The reaction C2H5S* → C2H5* + S* at a full inhibitor layer of diethyl disulfide (bound by Et2S2 → 2 C2H5S*; 2.7 per nm²) on bare copper(111) (simulation cell cross-section 1.48 nm²) was studied in r2SCAN+rVV10 (remark: this method missed its lab check on layers' densities and losses), where its E$_{a}$ equals 1.16 eV.
Within r2SCAN+rVV10, the reaction N-H* + Ru(C6H6)(chd) → N-Ru(chd)(C6H6·H)* (Ru(C6H6)(chd) = (benzene)(1,3-cyclohexadiene)ruthenium) on β-Si$_{3}$N$_{4}$(0001) with 6.0 OH/nm² and 6.0 NH/nm² (simulation cell cross-section 1.50 nm²) (remark: this method missed its lab check on barriers; a lower path may exist; a structure isn't fully relaxed; other bonds change too; the saddle may be that of another motion; the slab has a lower form) is found to have a surface reaction barrier starting from the adsorbed state of 3.31 eV and a ΔE‡ relative to the separated reactants of 2.54 eV.